Computed values

Calculations on Hf5S4Se4Te2 (Cm) with HSE06+D3(BJ) yield a calculated width of the largest electronic gap close to E$_F$ of 0.597 eV and a calculated HOMO-LUMO gap of 0.597 eV.
Calculations on Hg substituting for Al (site 1 of 2) in GaAl3As4 (I-42m) (1 in 12) with LAK yield a calculated width of the largest electronic gap close to E$_F$ of 1.792 eV and a calculated HOMO-LUMO gap of 0.000 eV. Measurements on undoped Ga0.25Al0.75As (alloy, F-43m) find a band gap of 2.0 eV (300 K, indirect, Schottky barrier photoresponse).